Simulation summary

Calculations on TaCo8 (I4/mmm) with r2SCAN+rVV10 yield a DOS within ~0.2 eV of EF of 0.943 states/eV per atom, a spin polarisation near the Fermi level of -69.84 % and a largest single-site spin moment (m_max) of 1.675 μB.
Calculations on a neutral vacant sulfur site (Va_{S}) (site 2 of 3) in BaSbGaS4 (P21/m) (28-atom cell, from the pure elements) with MACE-MPA-0+D3(BJ) (machine-learned potential) yield an E_f of 2.3 eV.
Calculations on a neutral vacant ruthenium site (Va_{Ru}) in Ru2Sr3LiO9 (P-3) (45-atom cell) with PBEsol yield a DOS within ~0.4 eV of EF of 0.526 states/eV per atom.
With HSE06+D3, we obtain for a nanosheet of LaHCl2 (R3m) (3 layers) (remark: doubtful) an ionization potential of 8.4 eV.